DFT results

Calculations on the reaction 5/8 WSi2(s) + WBr5(g) → 13/8 W(s) + 5/4 SiBr4(g) with rev-vdW-DF2 (remark: this method missed its lab check, putting depositions too far uphill) yield a reaction energy (electronic) of -1.98 eV, a Gibbs free energy change at 200 °C for gaseous reactants and products each at 1 bar of -2.08 eV, a Gibbs free energy change at 300 °C for gaseous reactants and products each at 1 bar of -2.09 eV and a Gibbs free energy change at 400 °C for gaseous reactants and products each at 1 bar of -2.11 eV.

Calculations on the reaction Si-O + HCl → Si-Cl + H-O of one molecule with one Si-O bond in a-SiOC (9 at.% C, H-free, Si42C10O64 supercell) (one bond selected for low E_TS, r = 1.7 Å, θ(Si–O–Si) = 125°, nearest neighbors of attacked Si: 3 O and 1 C, of leaving O: 2 Si) with r2SCAN+rVV10 (remark: the glass is a bond-switching model) yield a change in zero-point energy on forming the prereaction complex from the gas-phase molecule and the empty glass of 0.04 eV, a ZPE(TS) − ZPE(free gas) − ZPE(empty glass) of 0.04 eV and a ZPE correction to the reaction energy (from the gas-phase molecule and pristine glass) of 0.16 eV.

With DFT-r2SCAN, we obtain for an O atom (bonded to 2 In, 1 Ga and 1 Zn; 3.25 Å from the defect) at an O vacancy (charge 0; the missing O was bonded to 2 In and 1 Ga; nearest metals Ga at 1.2 Å, In at 1.8 Å, In at 2.6 Å, Ga at 3.3 Å and Zn at 3.6 Å) in underdense amorphous InGaZnO4 of density 5.53 g/cm³ (remark: such values missed their lab check; a learned potential made the glass) a C_Q(¹⁷O) of -2.82 MHz and an EFG asymmetry parameter η of 0.81.

With PBEsol on r2SCAN+rVV10 geometries, we obtain for a freestanding Hf0.5Zr0.5O2 membrane with (110) faces and 2 cation layers, derived from the tetragonal P42/nmc polymorph (3.6 × 3.6 × 5.2 Å cell setting, Hf/Zr ordered in alternate layers, 2 O removed per 26 Å² of each surface and 2 F added per atom removed) (remark: not checked against measurements) a ΔE_bulk of the parent phase relative to the m-phase (P21/c) of 106.6 meV per cation.

With ωB97M-V//ωB97X-D3(BJ), we obtain for the gas-phase dissociative ionization e⁻ + Hf(MeCp)Me(OMe) → Hf(MeCp)(OMe) + CH3⁺ + 2 e⁻ (remark: not checked against measurements; spin-contaminated) a 0 K thermochemical limit for the reaction of 12.78 eV.

Calculations on a bilayer of α-In2Se3-type Ga2S3 (fourfold side down) midway between AbBcA BaAcB and AbBcA CbBaC stacking (sites lettered from the bottom, anions in capitals) with rev-vdW-DF2 (remark: not checked against measurements) yield a potential step ΔV (upper minus lower vacuum) of -2756.3 mV.

With DFT (LDA), we obtain for tetragonal HfO2 (P42/nmc) with cation sites 6.25% occupied by Al and O sites 1.56% vacant for compensation and 1.56% vacant uncompensated (relaxed lattice parameters and positions (zero stress), one Hf30Al2O62 SQS, no configurational averaging) (remark: not checked against measurements; the tetragonal cell is distorted, and is tetragonal only on average; the cell is held, and may deform if free) an average high-frequency dielectric constant ε_∞ of 5.26.

Calculations on Sc segregated to the Σ11 (113)[1-10] symmetric tilt GB in face-centred cubic Ir (substitutional (Ir replaced), solute loading 1.17 atoms per nm²) with PBEsol + Landauer transport (remark: the same calculation in r2SCAN missed its lab check on pure metals' clean boundaries; may not be converged) yield an excess specific resistance relative to the clean boundary of 0.093 fΩ m², a specific resistance (resistance × area) of 0.371 fΩ m², a mean electron reflectivity of 43.2 % and a Landauer conductance per unit area of 1.165 ×10¹⁵ S/m².

Calculations on the (121) twin in C54 TiSi2 (lattice parameters labelled so that a < b < c) with DFT-r2SCAN (remark: not checked against measurements) yield an interfacial work of separation of 2.51 J/m2.

With r2SCAN+rVV10, we obtain for Sc adatom on a free-standing 1T-ZrS2 monolayer containing a single top-layer S vacancy (remark: not checked against measurements; may not be converged; a trap on the path costs more to leave) an energy barrier for penetration through the sheet from above, measured from the landing site of 1.51 eV and a permeation barrier through the sheet from the lower side, relative to the adsorption site where the atom lands of 1.61 eV.

Calculations on Al-substituted 4H-SiC (P63mc, dopant concentration 7.6×10²⁰ cm⁻³, 1.56% of Si positions) (periodic neutral impurity centers of 3m symmetry, hexagonal site with a first shell of 4 C, pristine r2SCAN lattice vectors, non-SOC calculation) with TASK on r2SCAN geometries (remark: the same calculation in HSE06 missed its lab check; another form is close in energy, and other methods may prefer it) yield a hole optical mass of 1.11 m_0 and a bare free-carrier plasmon energy of 0.970 eV.

Calculations on the Sc_{W} defect in 2H-WSe2 with DD-RSH-CAM yield a nearest-neighbour Sc–Se distance, charge state -3 of 2.59 angstrom and a scandium displacement from the lattice site in the -3 charge state of 0.01 angstrom.